Calculated properties

crystal  symmetry  functional  highest polar longitudinal frequency [cm-1]
NaMnSb  P4/nmm, #129  r2SCAN and HSE06  214
kesterite-type Cu2ZnSnS4  -  r²SCAN  358